Simulation summary

We ran r2SCAN on RbIr2Ge2 [I4/mmm] and found that its heat of formation is -0.32 eV/atom. We ran r2SCAN linear response, Monte Carlo on K2CoFe2O6 [C222] and found that its Néel temperature from linear-response theory is 1312 K.